DFT results

crystal; case; functional; remark; result
non-crystalline HfO2 with 6.7 surface OH groups per square nanometer; "reaction [C4H9S]* + ZrCl4 → Cl* + [C4H9S]ZrCl3 at a full inhibitor layer of butanethiol (bound by BuSH + OH* → C4H9S* + H2O; 3.3 per nm²), less one molecule per cell,, lateral cell area 1.19 nm², under 10 Pa of gas"; transition-state theory on HSE06-D3(BJ)//r2SCAN+rVV10; "not checked against measurements; from a constrained structure, not a true saddle; one patch of a glass that a learned potential made; with estimated vibrations"; common logarithm of the forward reaction rate coefficient (per second, from the adsorbed state) at 250 °C 7.5
amorphous SiO2 with 4.1 OH per nm²; "reaction O-H* + MoO2Cl2 → O-MoO2Cl* + HCl at a full inhibitor layer of (dimethylamino)dimethyl(octyl)silane (bound by SiMe2(nOct)(NMe2) + H* → SiC10H23* + C2H7N; 2.8 per nm²), less one molecule per cell,, 1.45 nm² cell, gas at 10 Pa"; transition-state theory on r2SCAN+rVV10; "not checked against measurements; one patch of a glass that a learned potential made; the reference layer relaxed to a lower form; the slab has a lower form; with estimated vibrations"; "activation energy of the reaction from the adsorbed state, from the local Arrhenius slope at 400 °C 0.92 eV; log10 A (s⁻¹), reaction from the adsorbed state, 400 °C 13.2; common logarithm of the forward reaction rate coefficient (per second, from the adsorbed state) at 400 °C 6.4; log10 of the reverse rate constant in s⁻¹ at 400 °C 12.3; log10 of the reaction probability at 400 °C -7.3"
pristine TiN(100); "reaction RuO4 → RuO3* + O* at a full inhibitor layer of methanesulfonic acid (bound by MeSO3H → CH3SO3* + ½ H2; 5.6 per nm²), lateral cell area 1.78 nm², under 10 Pa of gas"; transition-state theory on optB88-vdW//r2SCAN+rVV10; "not checked against measurements; from a constrained structure, not a true saddle; its electronic state is in doubt; the adsorbed precursor is ionized, so this holds only at about one per cell; the final products' energy is unknown; with estimated vibrations"; "log10(r_net / s⁻¹) per site at 150 °C, competing reactions neglected -43.6; log10(r_net / s⁻¹) per site at 250 °C, competing reactions neglected -35.4; log10(r_net / s⁻¹) per site at 350 °C, competing reactions neglected -29.8"
W (110), bare; "reaction MoO2Br2 → MoO2Br* + Br* at a full inhibitor layer of butanethiol (bound by BuSH → C4H9S* + ½ H2; 6.1 per nm²), cell footprint 1.48 nm²"; rev-vdW-DF2//r2SCAN+rVV10; "not checked against measurements; the inhibitors move aside, over an unknown barrier; the top may be a constrained point on the way into the layer"; "E_TS − E(separated reactants) 2.38 eV; change in transition-state energy due to the inhibitor (inhibited − uninhibited, most favorable site on each) 7.41 eV"
Cu (111), bare; "tricarbonyl(1,3-cyclohexadiene)ruthenium adsorbed on a full inhibitor layer of butanethiol (bound by BuSH → C4H9S* + ½ H2; 6.1 per nm²), less one molecule per cell,, lateral cell area 1.48 nm², under 10 Pa of gas"; transition-state theory on rev-vdW-DF2//r2SCAN+rVV10; "not checked against measurements; with estimated vibrations"; log10 of the fractional coverage of physisorbed or chemisorbed intact molecules in equilibrium with the gas at 250 °C, not counting reactions -10.2
bare Mo(110); "reaction Ru(tmm)(CO)3 → Ru(tmm)(CO)3* (between the inhibitors; Ru(tmm)(CO)3 = tricarbonyl(trimethylenemethane)ruthenium) at a full inhibitor layer of bis(dimethylamino)dimethylsilane (bound by SiMe2(NMe2)2 → SiC6H17N2* + ½ H2; 2.0 per nm²), 1.54 nm² cell, gas at 10 Pa"; transition-state theory on optB88-vdW//r2SCAN+rVV10; "not checked against measurements; from a constrained structure, not a true saddle; the inhibitors move aside, over an unknown barrier; the top may be a constrained point on the way into the layer; with estimated vibrations"; common logarithm of the forward reaction rate coefficient (per second, from the adsorbed state) at 250 °C 11.2
amorphous MoO3 with 4.1 OH/nm² (model of the native oxide on Mo); "reaction O-H* + MoCl5 → O-MoCl4* + HCl at a full inhibitor layer of bis(dimethylamino)dimethylsilane (bound by SiMe2(NMe2)2 + H* → SiC4H12N* + C2H7N; 2.0 per nm²), lateral cell area 1.46 nm², under 10 Pa of gas"; transition-state theory on r2SCAN+rVV10; "not checked against measurements; a structure isn't fully relaxed; from a constrained structure, not a true saddle; its electronic state is in doubt; one patch of a glass that a learned potential made; with estimated vibrations"; "activation energy of the reaction from the adsorbed state, from the local Arrhenius slope at 400 °C 0.64 eV; log10 A (s⁻¹), reaction from the adsorbed state, 400 °C 14.1; common logarithm of the forward reaction rate coefficient (per second, from the adsorbed state) at 400 °C 9.3"
bare Ru(0001); "reaction Ru(tmm)(CO)3 → Ru(tmm)(CO)3* (between the inhibitors; Ru(tmm)(CO)3 = tricarbonyl(trimethylenemethane)ruthenium) at a full inhibitor layer of butyl(dimethylamino)dimethylsilane (bound by SiMe2(nBu)(NMe2) → SiC8H20N* + ½ H2; 1.9 per nm²), 1.57 nm² cell, gas at 10 Pa"; transition-state theory on rev-vdW-DF2//r2SCAN+rVV10; "not checked against measurements; from a constrained structure, not a true saddle; the inhibitors move aside, over an unknown barrier; the top may be a constrained point on the way into the layer; with estimated vibrations"; "log10(r_net / s⁻¹) per site at 150 °C, competing reactions neglected -4.1; log10(r_net / s⁻¹) per site at 250 °C, competing reactions neglected -3.6; log10(r_net / s⁻¹) per site at 350 °C, competing reactions neglected -3.3"
amorphous Si3N4 with 4.3 NH2 and 4.3 NH per nm²; "tricarbonyl(trimethylenemethane)ruthenium adsorbed on a full inhibitor layer of pinacolborane (bound by HBpin + H* → BC6H12O2* + H2; 1.7 per nm²), 1.16 nm² cell"; r2SCAN+rVV10; "one patch of a glass that a learned potential made; the slab has a lower form"; "shortest O–H distance between the molecule and the surface (O in the molecule, H in the surface) 2.32 Å; height of the precursor's Ru relative to the undisturbed layer's topmost non-H atom 0.2 Å; q_Bader of the adsorbed molecule -0.01 e"